DFT results

Compound  Case  Theory  Remark  ⁶⁷Zn C_Q [MHz]
a-InGaZnO4  Zn atom (bonded to 5 O; 3.52 Å from the defect) at interstitial H (charge -1; as H on metal; nearest metals Zn at 1.7 Å, In at 1.8 Å, Ga at 2.9 Å, Zn at 3.0 Å and In at 3.2 Å)  HSE06 on r2SCAN geometries  such values missed their lab check; a learned potential made the glass; usually not the lowest form at this charge; includes a lasting rearrangement of the glass  12.6